Relaxed structures from a DFT study of Ga on As's site in GaAs (F-43m)

They can include metastable forms and reference structures, such as a clean host or a free molecule. Learned potentials proposed many of the starting structures, and made any amorphous part.

A periodic cell (As127Ga129, charge -1, net moment 1 μB), relaxed in DD-r2SCAN (8.6% exact exchange):
256
Lattice="-11.3151 11.3151 11.3151 11.3151 -11.3151 11.3151 11.3151 11.3151 -11.3151" pbc="T T T"
Ga 11.311 8.486 -8.487
Ga 8.485 11.311 -8.486
As 12.728 7.075 -7.07
As 9.9 9.9 -7.071
Ga 11.316 5.661 -5.656
Ga 8.484 8.486 -5.66
Ga 8.49 14.121 -5.645
As 7.072 4.243 -4.244
As 12.73 4.245 -4.242
As 9.902 7.075 -4.243
As 7.054 9.882 -4.245
As 4.244 12.73 -4.242
As 9.873 12.7 -4.224
Ga 5.657 2.83 -2.828
Ga 16.972 2.828 -2.829
Ga 2.825 5.654 -2.827
Ga 8.488 5.66 -2.832
Ga 14.144 5.662 -2.827
Ga 5.646 8.475 -2.831
Ga 11.317 8.497 -2.831
Ga 2.829 11.315 -2.829
Ga 8.467 11.295 -2.835
Ga 5.662 14.141 -2.826
Ga 2.829 16.969 -2.831
As 1.414 1.415 -1.413
As 7.072 1.415 -1.416
As 12.729 1.413 -1.414
As 18.388 1.416 -1.415
As 4.242 4.242 -1.413
As 9.908 4.246 -1.422
As 15.558 4.243 -1.414
As 1.413 7.07 -1.412
As 7.072 7.072 -1.417
As 12.73 7.077 -1.415
As 4.241 9.899 -1.415
As 9.898 9.901 -1.412
As 1.413 12.729 -1.414
As 7.07 12.725 -1.41
As 4.244 15.558 -1.414
Ga 5.656 0.001 0
Ga 11.313 0.002 0.004
Ga 16.971 0.001 0
Ga 2.83 2.826 0.006
Ga 8.496 2.831 -0.01
Ga 14.142 2.828 0
Ga 0.005 5.652 0.006
Ga 5.661 5.658 -0.001
Ga 11.318 5.661 -0.002
Ga 2.831 8.485 0
Ga 8.489 8.488 -0.002
Ga -0.001 11.314 0.001
Ga 5.656 11.316 0
Ga 2.829 14.145 0
Ga 8.467 14.15 0.02
Ga 2.825 19.79 -0.01
As 7.07 -1.414 1.416
As 12.727 -1.397 1.433
As 18.385 -1.416 1.414
As 4.247 1.41 1.414
As 9.9 1.417 1.415
As 15.556 1.416 1.416
As 21.213 1.411 1.411
As 1.417 4.24 1.421
As 7.089 4.245 1.397
As 12.729 4.244 1.415
As 18.386 4.24 1.414
As -1.41 7.067 1.422
As 4.246 7.074 1.411
As 9.903 7.072 1.415
As 1.417 9.901 1.414
As 7.073 9.902 1.414
As 12.729 9.898 1.417
As 4.241 12.731 1.416
As 9.898 12.728 1.414
As 1.412 15.558 1.415
As 7.054 15.56 1.433
As -1.416 18.384 1.415
As 4.24 18.387 1.415
As 1.412 21.197 1.397
Ga 5.655 -2.828 2.832
Ga 11.311 -2.827 2.829
Ga 2.822 -0.02 2.81
Ga 8.484 0.002 2.832
Ga 14.14 0.01 2.84
Ga 0.012 2.806 2.834
Ga 5.677 2.835 2.81
Ga 11.312 2.832 2.831
Ga 16.971 2.826 2.83
Ga -2.825 5.647 2.834
Ga 2.851 5.645 2.834
Ga 8.486 5.661 2.828
Ga 14.145 5.658 2.83
Ga 0.01 8.482 2.833
Ga 5.66 8.487 2.829
Ga 11.318 8.486 2.83
Ga -2.827 11.31 2.832
Ga 2.831 11.316 2.83
Ga 8.489 11.317 2.828
Ga -0.001 14.142 2.83
Ga 5.646 14.146 2.84
Ga -2.829 16.969 2.83
Ga 2.825 16.975 2.831
As 7.071 -4.243 4.246
As 4.244 -1.414 4.242
As 9.899 -1.414 4.246
As 15.555 -1.415 4.243
As 1.432 1.385 4.217
As 7.071 1.413 4.242
As 18.383 1.411 4.242
As -1.411 4.223 4.247
As 4.272 4.224 4.217
As 9.896 4.243 4.245
As 15.559 4.244 4.245
As -4.237 7.067 4.248
As 1.434 7.068 4.247
As 7.072 7.072 4.244
As 12.729 7.069 4.246
As -1.41 9.893 4.248
As 4.246 9.904 4.242
As 9.903 9.901 4.243
As 1.413 12.728 4.245
As 7.072 12.732 4.243
As -1.413 15.558 4.246
As -4.244 18.384 4.243
As 12.726 1.422 4.252
As 4.235 15.561 4.252
Ga 2.772 2.885 5.631
Ga -0.01 5.667 5.648
Ga 5.655 -5.654 5.661
Ga 2.826 -2.819 5.66
Ga 8.486 -2.829 5.661
Ga 14.14 -2.831 5.655
Ga -0.004 0.016 5.654
Ga 5.651 0.006 5.668
Ga 11.311 0.002 5.661
Ga 16.97 -0.004 5.657
Ga 8.475 2.831 5.66
Ga 14.144 2.831 5.662
Ga -5.652 5.652 5.663
Ga 5.641 5.661 5.654
Ga 11.311 5.656 5.659
Ga -2.825 8.482 5.668
Ga 2.851 8.482 5.67
Ga 8.486 8.488 5.655
Ga -5.657 11.314 5.657
Ga 0.005 11.309 5.663
Ga 5.661 11.317 5.657
Ga -2.829 14.142 5.657
Ga 2.825 14.143 5.662
As 4.227 1.43 7.04
As 7.072 -7.071 7.072
As 15.55 -4.251 7.07
As 4.242 -4.238 7.074
As 9.902 -4.246 7.073
As 1.413 -1.404 7.071
As 7.074 -1.417 7.072
As 12.728 -1.415 7.072
As 9.895 1.415 7.074
As -4.238 4.24 7.076
Ga 1.456 4.201 7.115
As 7.06 4.244 7.071
As 12.727 4.242 7.073
As -7.071 7.07 7.071
As -1.411 7.068 7.093
As 4.272 7.098 7.091
As 9.896 7.07 7.072
As -4.244 9.901 7.075
As 1.417 9.895 7.076
As 7.089 9.918 7.071
As -7.073 12.729 7.072
As -1.414 12.728 7.071
As 4.242 12.728 7.073
Ga -0.027 2.885 8.43
Ga 2.772 5.684 8.43
Ga 11.318 -8.484 8.488
Ga 8.486 -5.657 8.488
Ga 5.654 -2.821 8.49
Ga 11.314 -2.829 8.488
Ga 2.821 0.034 8.48
Ga 8.478 0.003 8.49
Ga 5.622 2.836 8.48
Ga 11.31 2.828 8.488
Ga -2.825 5.645 8.509
Ga 8.475 5.655 8.484
Ga -5.659 8.485 8.489
Ga 0.012 8.482 8.509
Ga 5.677 8.505 8.48
Ga 11.312 8.484 8.483
Ga -8.488 11.315 8.487
Ga -2.828 11.316 8.489
Ga 2.83 11.31 8.489
Ga 8.496 11.325 8.484
Ga 0.003 14.143 8.484
As 9.901 -7.071 9.903
As 7.071 -4.241 9.903
As 4.235 -1.402 9.894
As 9.898 -1.414 9.903
As 1.381 1.43 9.886
As 7.059 1.422 9.894
As -1.442 4.224 9.931
As 9.895 4.241 9.9
As 4.227 4.276 9.886
As -4.247 7.074 9.904
As 1.432 7.098 9.931
As 7.07 7.074 9.903
As 12.726 7.064 9.893
As -7.074 9.899 9.899
As -1.417 9.904 9.904
As 4.247 9.901 9.905
As 9.9 9.9 9.898
Ga 8.487 -8.489 11.315
Ga 5.658 -5.657 11.316
Ga 2.832 -2.821 11.313
Ga 8.488 -2.831 11.321
Ga 0.009 0.006 11.309
Ga 5.653 0.003 11.312
Ga 2.821 2.836 11.281
Ga 8.478 2.825 11.313
Ga 5.651 5.648 11.309
Ga -5.66 5.658 11.319
Ga -0.004 5.661 11.299
Ga 11.311 5.654 11.313
Ga -2.83 8.487 11.319
Ga 2.822 8.505 11.335
Ga 8.484 8.483 11.314
Ga 11.313 11.311 11.314
As 4.244 -4.241 12.73
As 7.071 -1.414 12.73
As 4.235 1.422 12.717
As 9.898 1.413 12.73
As 1.413 4.244 12.719
As 7.074 4.243 12.732
As -1.415 7.072 12.73
As 4.244 7.074 12.729
Ga 5.662 -2.831 14.147
Ga 2.832 0.002 14.136
Ga 0.002 2.831 14.134
Ga 5.654 2.825 14.136
Ga -2.831 5.661 14.144
Ga 2.826 5.655 14.134
Ga 5.655 8.483 14.143
As 4.244 -1.414 15.557
As 1.415 1.415 15.553
As 7.071 1.413 15.557
As -1.413 4.243 15.555
As 4.242 4.241 15.553
As 1.413 7.07 15.555
Ga 2.83 -2.829 16.972
Ga 0.003 0.002 16.969
Ga -2.827 2.832 16.97
Ga 2.829 2.828 16.969
Ga 0 5.656 16.97
Ga 5.655 5.654 16.969
As 1.414 -1.415 18.386
As -1.407 1.422 18.385
As 1.415 4.242 18.385

A periodic cell (As127Ga129, charge -2), relaxed in DD-r2SCAN (8.6% exact exchange):
256
Lattice="-11.3151 11.3151 11.3151 11.3151 -11.3151 11.3151 11.3151 11.3151 -11.3151" pbc="T T T"
Ga 11.317 8.488 -8.49
As 7.085 7.086 -7.073
As 12.729 7.072 -7.072
As 9.907 9.908 -7.074
As 7.071 12.73 -7.072
Ga 8.493 8.494 -5.662
As 7.066 4.244 -4.242
As 4.244 7.067 -4.242
As 9.899 7.072 -4.244
As 7.072 9.9 -4.244
Ga 16.975 2.834 -2.828
Ga 8.481 5.653 -2.833
Ga 14.139 5.651 -2.836
Ga 5.652 8.482 -2.833
Ga 11.31 8.486 -2.825
Ga 8.485 11.311 -2.825
Ga 5.65 14.14 -2.836
Ga 2.833 16.976 -2.828
As 7.085 1.413 -1.4
As 12.729 1.415 -1.414
As 18.373 1.416 -1.4
As 4.244 4.244 -1.419
As 9.899 4.242 -1.414
As 15.556 4.244 -1.414
As 1.412 7.086 -1.4
As 7.07 7.071 -1.415
As 12.727 7.058 -1.428
As 4.241 9.9 -1.414
As 9.902 9.903 -1.411
As 1.414 12.73 -1.414
As 7.058 12.728 -1.428
As 4.243 15.557 -1.414
As 1.415 18.373 -1.4
Ga 11.317 -0.004 0.002
Ga 16.965 0.005 0.007
Ga 2.825 2.826 -0.015
Ga 8.493 2.825 0.007
Ga 14.141 2.833 0.002
Ga 5.652 5.653 -0.004
Ga 11.31 5.661 -0.001
Ga 2.824 8.493 0.007
Ga 8.485 8.486 0
Ga 14.125 8.481 -0.005
Ga 5.66 11.311 -0.001
Ga 11.312 11.312 0.029
Ga 2.832 14.141 0.002
Ga 8.48 14.126 -0.005
Ga 0.004 16.966 0.007
As 7.071 -1.415 1.416
As 18.386 -1.413 1.414
As 4.241 1.414 1.409
As 9.907 1.413 1.422
As 15.551 1.416 1.422
As 1.414 4.241 1.409
As 7.072 4.242 1.414
As 12.729 4.249 1.416
As -1.416 7.072 1.416
As 4.241 7.072 1.414
As 9.902 7.075 1.416
As 1.412 9.908 1.422
As 7.074 9.903 1.416
As 4.248 12.729 1.417
As 1.416 15.551 1.422
As -1.413 18.387 1.414
Ga 5.65 -2.822 2.833
Ga 2.826 0.003 2.825
Ga 8.488 -0.004 2.832
Ga 14.141 -0.004 2.832
Ga 19.803 0.003 2.825
Ga 0.002 2.826 2.825
Ga 5.655 2.826 2.825
Ga 11.317 2.833 2.832
Ga 16.97 2.833 2.832
Ga -2.822 5.651 2.833
Ga 2.826 5.656 2.825
Ga 8.485 5.661 2.824
Ga 14.14 5.673 2.832
Ga -0.005 8.488 2.832
Ga 5.66 8.486 2.824
Ga 11.312 8.515 2.826
Ga 2.832 11.318 2.832
Ga 8.515 11.312 2.826
Ga -0.004 14.141 2.832
Ga 5.672 14.141 2.832
Ga 2.832 16.971 2.832
As 7.058 -4.229 4.245
As 4.236 -1.407 4.245
As 9.902 -1.42 4.244
As 15.556 -1.42 4.243
As 1.414 1.415 4.243
As 7.071 1.415 4.243
As 12.729 1.415 4.243
As -1.408 4.236 4.245
As 4.236 4.236 4.242
As 9.902 4.249 4.243
As 15.556 4.249 4.244
As -4.23 7.058 4.245
As 1.414 7.072 4.243
As 7.058 7.058 4.242
As 12.729 7.088 4.243
As -1.42 9.903 4.244
As 4.248 9.903 4.243
As 1.414 12.73 4.243
As 7.087 12.73 4.243
As -1.42 15.557 4.243
As 4.248 15.557 4.244
As 9.891 9.892 4.266
Ga 8.48 8.481 5.64
Ga 5.66 -5.656 5.662
Ga 2.826 -2.827 5.662
Ga 8.485 -2.832 5.663
Ga 14.14 -2.844 5.654
Ga 0.002 0.003 5.662
Ga 5.655 0.003 5.662
Ga 11.317 -0.004 5.655
Ga 16.97 -0.004 5.655
Ga -2.827 2.826 5.662
Ga 2.826 2.826 5.662
Ga 8.488 2.833 5.655
Ga 14.141 2.833 5.655
Ga -5.657 5.661 5.662
Ga 0.002 5.656 5.662
Ga 5.65 5.651 5.653
Ga 11.318 5.673 5.654
Ga -2.832 8.486 5.662
Ga 2.832 8.488 5.655
Ga -0.004 11.318 5.655
Ga 5.672 11.319 5.654
Ga -2.845 14.141 5.654
Ga 2.832 14.141 5.655
Ga -0.005 16.971 5.655
As 12.752 -7.063 7.081
As 4.241 -4.243 7.073
As 9.902 -4.246 7.07
As 1.414 -1.412 7.078
As 7.072 -1.413 7.073
As 12.729 -1.42 7.07
As -1.413 1.414 7.078
As 4.241 1.415 7.078
As 9.907 1.416 7.065
As 15.551 1.413 7.065
As -4.244 4.242 7.073
As 1.414 4.241 7.078
As 7.071 4.244 7.071
As 12.729 4.249 7.07
As -1.413 7.072 7.073
As 4.243 7.072 7.071
As 9.899 7.077 7.073
As -4.246 9.903 7.07
As 1.416 9.908 7.065
As 7.076 9.9 7.073
As 12.706 9.892 7.081
As -1.42 12.729 7.07
As 4.248 12.73 7.07
As 9.891 12.707 7.081
As -7.063 12.752 7.081
As 1.412 15.551 7.065
Ga 8.485 -5.657 8.487
Ga 14.125 -5.652 8.492
Ga 5.652 -2.824 8.491
Ga 11.31 -2.832 8.487
Ga 2.825 0.004 8.502
Ga 8.493 0.005 8.48
Ga 14.141 -0.004 8.485
Ga 0.003 2.826 8.502
Ga 5.658 2.834 8.49
Ga 11.317 2.833 8.485
Ga -2.825 5.653 8.491
Ga 2.833 5.659 8.49
Ga 8.491 5.662 8.482
Ga -5.657 8.486 8.487
Ga 0.004 8.493 8.48
Ga 5.662 8.491 8.482
Ga 11.333 8.481 8.492
Ga -2.832 11.31 8.487
Ga 2.832 11.318 8.485
Ga 8.48 11.333 8.492
Ga -5.652 14.126 8.492
Ga -0.005 14.141 8.484
As 9.902 -7.073 9.898
As 7.07 -4.242 9.902
As 4.244 -1.415 9.906
As 9.899 -1.413 9.901
As 1.414 1.415 9.917
As 7.085 1.416 9.887
As -1.416 4.244 9.906
As 4.241 4.242 9.904
As 9.902 4.244 9.901
As -4.242 7.071 9.902
As 1.415 7.086 9.887
As 7.073 7.073 9.9
As -7.074 9.903 9.898
As -1.413 9.9 9.901
As 4.243 9.902 9.901
As 9.899 9.9 9.896
Ga 8.485 -8.481 11.312
Ga 5.652 -5.653 11.32
Ga 11.31 -5.656 11.312
Ga 8.481 -2.824 11.32
Ga 5.662 0.018 11.31
Ga 11.31 0.003 11.317
Ga 2.831 2.832 11.344
Ga 8.483 2.834 11.314
Ga -5.653 5.653 11.32
Ga 0.018 5.664 11.31
Ga 5.658 5.658 11.315
Ga -8.482 8.486 11.312
Ga -2.825 8.482 11.32
Ga 2.833 8.483 11.314
Ga 8.491 8.491 11.311
Ga -5.657 11.31 11.312
As 9.902 -9.9 12.724
As 7.072 -7.071 12.731
As 4.244 -4.238 12.729
As 1.437 -1.423 12.721
As 7.066 -1.415 12.729
As -1.424 1.437 12.72
As 4.251 1.392 12.721
As 9.895 1.415 12.732
As -4.239 4.244 12.729
As 7.069 4.242 12.731
As 1.391 4.252 12.721
As -7.072 7.072 12.731
As -1.416 7.067 12.729
As 4.241 7.069 12.731
As -9.901 9.903 12.724
As 1.414 9.895 12.732
Ga 8.471 0.004 14.148
Ga 5.628 2.832 14.141
Ga 2.831 5.629 14.141
Ga 8.483 5.659 14.139
Ga 0.003 8.471 14.148
Ga 5.658 8.484 14.139
Ga 5.663 -2.834 14.162
Ga 2.776 0.052 14.196
Ga 0.051 2.777 14.195
Ga -2.835 5.663 14.162
As 4.252 -1.423 15.536
As -1.424 4.252 15.536
Ga 1.414 1.415 15.559
As 7.056 1.415 15.558
As 4.252 4.253 15.581
As 1.414 7.056 15.558
Ga 0.051 0.052 16.921
Ga 2.777 2.778 16.921
Ga 2.831 -2.8 16.976
Ga 5.628 -0.003 16.976
Ga -2.8 2.832 16.976
Ga -0.003 5.629 16.976
Ga 5.663 5.664 16.955
As 4.241 -4.24 18.385
As -4.241 4.242 18.385
Ga 2.831 -0.003 19.773
Ga -0.004 2.832 19.773
As 1.414 1.415 21.2
Ga 0.003 0.004 22.615

A periodic cell (As127Ga129), relaxed in r2SCAN:
256
Lattice="-11.3357 11.3357 11.3357 11.3357 -11.3357 11.3357 11.3357 11.3357 -11.3357" pbc="T T T"
As 9.915 12.75 -9.915
Ga 11.335 8.504 -8.503
Ga 8.502 11.335 -8.499
As 7.087 7.085 -7.084
As 12.751 7.084 -7.084
As 9.921 9.919 -7.084
As 7.085 12.755 -7.084
Ga 11.331 5.667 -5.666
Ga 16.999 5.66 -5.659
Ga 8.503 8.503 -5.669
Ga 14.167 8.501 -5.669
Ga 5.674 11.341 -5.665
As 7.077 4.253 -4.252
As 9.915 7.083 -4.25
As 15.584 7.083 -4.251
As 7.105 9.939 -4.252
As 12.748 4.248 -4.248
As 18.416 4.244 -4.244
As 4.292 7.12 -4.232
As 4.251 12.754 -4.249
Ga 5.632 2.847 -2.847
Ga 11.329 2.83 -2.83
Ga 16.999 2.825 -2.825
Ga 8.494 5.666 -2.835
Ga 14.167 5.662 -2.835
Ga 5.696 8.53 -2.832
Ga 11.333 8.499 -2.836
Ga 2.841 11.339 -2.825
Ga 8.515 11.348 -2.835
Ga 5.669 14.171 -2.833
Ga 2.836 17.009 -2.83
As 7.067 1.427 -1.426
As 12.751 1.413 -1.412
As 18.415 1.41 -1.409
As 9.914 4.249 -1.416
As 15.584 4.249 -1.415
As 4.222 4.284 -1.443
As 1.434 7.12 -1.374
As 7.086 7.088 -1.414
As 12.749 7.076 -1.424
As 4.257 9.924 -1.409
As 9.918 9.917 -1.419
As 1.417 12.754 -1.415
As 7.086 12.755 -1.417
As 4.254 15.587 -1.412
As 1.418 18.424 -1.416
Ga 5.66 0.007 -0.006
Ga 11.329 -0.004 0.004
Ga 16.998 -0.003 0.003
Ga 2.82 2.847 -0.033
Ga 8.49 2.833 -0.004
Ga 14.167 2.834 0.003
Ga 19.808 2.832 0.03
Ga 5.655 5.668 -0.011
Ga 11.332 5.665 -0.001
Ga 16.998 5.665 0.008
Ga 2.834 8.53 0.03
Ga 8.502 8.5 0.001
Ga 14.167 8.488 -0.012
Ga 0.001 11.34 0.008
Ga 5.669 11.34 0.003
Ga 11.337 11.328 -0.004
Ga 2.833 14.172 0.003
Ga 0.002 17.006 -0.001
As 1.415 -1.414 1.414
As 7.083 -1.416 1.417
As 12.759 -1.422 1.423
As 18.42 -1.417 1.417
As 4.24 1.426 1.402
As 9.915 1.416 1.418
As 15.583 1.418 1.42
As 1.414 4.253 1.411
As 7.079 4.252 1.413
As 12.75 4.251 1.418
As 18.399 4.252 1.439
As -1.418 7.085 1.421
As 4.252 7.088 1.42
As 9.917 7.082 1.417
As 15.583 7.084 1.419
As 1.414 9.939 1.439
As 7.084 9.918 1.417
As 12.75 9.897 1.397
As 9.914 12.746 1.41
As -1.418 12.755 1.419
As 4.249 12.755 1.42
As 1.416 15.588 1.418
As 7.09 15.579 1.423
As -1.415 18.42 1.417
Ga 5.669 -2.833 2.834
Ga 11.334 -2.835 2.836
Ga 17.009 -2.835 2.835
Ga 2.833 0.005 2.825
Ga 8.5 -0.002 2.834
Ga 14.171 0.004 2.839
Ga 0 2.835 2.828
Ga 5.662 2.833 2.824
Ga 11.333 2.835 2.835
Ga 16.99 2.835 2.848
Ga -2.837 5.669 2.837
Ga 2.831 5.666 2.828
Ga 8.498 5.667 2.832
Ga 14.166 5.669 2.837
Ga -0.003 8.503 2.837
Ga 5.667 8.5 2.836
Ga 11.333 8.499 2.833
Ga -2.833 11.335 2.836
Ga 2.832 11.348 2.849
Ga 8.501 11.329 2.835
Ga -0.002 14.172 2.837
Ga 5.663 14.167 2.839
Ga -2.833 17.005 2.833
Ga 2.831 17.005 2.835
As 4.251 -1.417 4.249
As 15.592 -1.41 4.248
As 1.418 1.417 4.247
As 7.084 1.416 4.249
As 4.25 4.249 4.247
As -1.416 4.251 4.249
As 1.416 7.083 4.249
As 7.077 12.746 4.248
As -4.249 12.75 4.248
As 7.09 -4.26 4.261
As 12.805 -4.26 4.261
As 9.927 -1.423 4.261
As 12.751 1.419 4.253
As 9.918 4.251 4.251
As 15.578 4.254 4.26
As -4.252 7.085 4.254
As 7.083 7.082 4.251
As 12.752 7.087 4.253
As -1.418 9.919 4.254
As 4.247 9.918 4.252
As 9.917 9.915 4.251
As 1.413 12.76 4.26
As -1.42 15.586 4.253
As 4.248 15.587 4.253
Ga 11.235 -5.566 5.567
Ga 16.994 -5.664 5.664
Ga 8.503 -2.836 5.668
Ga 14.205 -2.819 5.696
Ga 0.002 0.001 5.665
Ga 5.671 -0.004 5.663
Ga 11.342 0.004 5.676
Ga -2.833 2.837 5.667
Ga 2.836 2.83 5.663
Ga 8.501 2.835 5.667
Ga 14.167 2.836 5.674
Ga -5.67 5.671 5.671
Ga 0 5.667 5.665
Ga 5.665 5.665 5.665
Ga 11.335 5.671 5.669
Ga -2.838 8.504 5.669
Ga 2.83 8.5 5.667
Ga 8.499 8.499 5.667
Ga -0.004 11.337 5.671
Ga 5.662 11.329 5.671
Ga 8.486 14.133 5.696
Ga -2.842 14.171 5.67
Ga 2.831 14.171 5.674
As 9.929 -4.262 7.138
As 1.416 -1.418 7.084
As 7.089 -1.423 7.093
As 12.758 -1.413 7.092
As -1.409 1.425 7.082
As 4.254 1.412 7.085
As 9.919 1.419 7.084
As 1.418 4.248 7.082
As -4.251 4.252 7.085
As 7.084 4.251 7.084
As 12.754 4.254 7.088
As -7.086 7.089 7.087
As -1.418 7.085 7.085
As 4.242 7.076 7.082
As 9.919 7.087 7.085
As -4.256 9.923 7.085
As 1.414 9.918 7.085
As 7.064 9.897 7.084
As 9.883 12.71 7.105
As -1.422 12.753 7.087
As 4.248 12.751 7.087
Ga 12.841 -7.175 7.176
Ga 11.266 -8.444 8.445
Ga 14.109 -5.597 8.444
Ga 8.486 -5.696 8.539
Ga 5.663 -2.838 8.505
Ga 11.362 -2.819 8.539
Ga 2.833 -0.003 8.5
Ga 8.505 0.004 8.505
Ga 0.005 2.836 8.5
Ga 5.669 2.834 8.5
Ga 11.34 2.836 8.501
Ga -2.835 5.669 8.501
Ga 2.831 5.662 8.5
Ga 8.503 5.669 8.499
Ga -5.674 8.512 8.503
Ga -0.003 8.501 8.501
Ga 5.655 8.488 8.501
Ga 11.336 8.508 8.501
Ga -2.845 11.341 8.503
Ga 2.831 11.333 8.502
Ga 8.472 11.306 8.504
As 12.718 -9.893 9.894
As 7.077 -4.248 9.926
As 4.249 -1.419 9.917
As 9.914 -1.41 9.926
As 1.417 1.415 9.917
As 7.086 1.418 9.917
As 4.251 4.249 9.917
As -1.417 4.252 9.917
As 9.926 4.254 9.911
As -4.252 7.087 9.92
As 1.415 7.083 9.917
As 7.085 7.084 9.916
As -7.095 9.934 9.91
As -1.421 9.919 9.92
As 4.247 9.916 9.918
As 9.915 9.916 9.922
As 9.883 -7.104 9.962
Ga 11.334 -11.325 11.326
Ga 11.331 -5.664 11.328
Ga 8.501 -2.835 11.342
Ga 5.669 -0.003 11.331
Ga -2.831 2.831 11.332
Ga 2.841 2.825 11.333
Ga 8.515 2.835 11.324
Ga -5.665 5.673 11.34
Ga 0.007 5.66 11.332
Ga 5.674 5.665 11.331
Ga -8.502 8.512 11.332
Ga -2.836 8.502 11.338
Ga 2.836 8.497 11.332
Ga 8.502 8.5 11.337
As 4.257 1.41 12.748
As 1.422 4.244 12.749
As 7.105 4.252 12.733
As 4.257 7.088 12.746
As 7.084 -1.417 12.754
As -7.085 7.087 12.753
As -1.409 7.075 12.759
Ga 2.834 -0.03 14.142
Ga 5.696 2.833 14.142
Ga 5.667 -2.836 14.171
Ga 0.026 2.797 14.155
Ga 2.87 5.64 14.155
Ga -2.833 5.668 14.172
As 4.252 -1.42 15.584
As 1.435 1.374 15.552
As -1.407 4.198 15.598
As 4.292 4.232 15.552
Ga 2.773 2.893 16.933
Ga 2.831 -2.827 17.006
Ga -0.005 0.008 17
Ga 5.655 0.011 17.004
As 1.414 -1.41 18.419
As 4.222 1.444 18.387
Ga 2.82 0.034 19.825
